DFT results

According to PBEsol, O on the N site (next to 4 Hf and 2 Zr) in cubic Hf₃ZrN₄ in Pm3̄m, #221 (sublattice concentration 1/16) (remark: doubtful) has a substitution energy of -1.11 eV.
At the WC level, Ta on the Mo site (site 1 of 3) in orthorhombic WMo₃Se₈ in Pmm2, #25 (sublattice concentration 1/6) (remark: doubtful: it includes the strain energy of another functional's geometry) shows a substitution energy of -0.33 eV.
According to PBEsol, Ge on the As site (site 1 of 3) in monoclinic Nb₆As₅P in C2, #5 (sublattice concentration 1/15) has a substitution energy of 0.90 eV.
According to PBE+D3(BJ), As substituting for Te (6-fold site) in rhombohedral Sb2Te3 in R-3m (1 in 21) has a substitution energy of 0.63 eV.